With r2SCAN, we obtain for the (111) RaF₂ surface [Fm3̄m] an IP of 7.3 eV.
Calculations on the (100) melilite-type Be₂Er₂SiO₇ surface with r2SCAN (remark: 4f levels left out) yield an IP of 6.2 eV.
With r2SCAN, we obtain for the (100) surface of BaYInO4 [Pca21] an IP of 4.4 eV.
Calculations on the (001) tetragonal NbDyO₄ surface with r2SCAN (remark: 4f levels left out) yield an IP of 7.6 eV.
With r2SCAN+rVV10, we obtain for the (010) ZnCd₂S₃ surface [Cc] an IP of 6.3 eV.
Calculations on the (010) InZnAgSe₃ surface [Cm] with r2SCAN yield an IP of 5.7 eV.
With r2SCAN, we obtain for the (112̄0) Ga₄CdSb₄Se surface [R3m] an IP of 4.9 eV.
With r2SCAN, we obtain for the (101̄1) ordered Sn₀.₇₅Si₀.₂₅O₂ surface [P3₂21] an IP of 7.5 eV.